T-NbYO4 | HSE06 | theoretical band gap 5.46 eV; vs measured: NbYO4 (C2/c): optical gap 4.3 eV (luminescence excitation spectrum)
AgKSe [P4/nmm, no. 129] | DD-r2SCANH | theoretical band gap 1.90 eV
InAlPAs [Pmm2], on the lattice of InGaPAs | M06-SX | theoretical band gap 1.77 eV
IrRu [P4/mmm, no. 123] | PBEsol | theoretical band gap 0.00 eV